{"compound": "interstitial O in a stack of amorphous Al2O3 between Mo(110) electrodes with 6.2 more O per nm²", "system": "3.5 Å from the electrode's outer plane at interface 1, in the amorphous Al2O3, 8.9×10¹³ per cm²", "method": "r²SCAN", "remark": "one site in one model; the defect moves or rebonds away from this site; only one void was searched; not checked against measurements", "defect formation energy for electrons exchanged with the electrode Fermi level, with respect to O2 molecules [eV]": -4.77}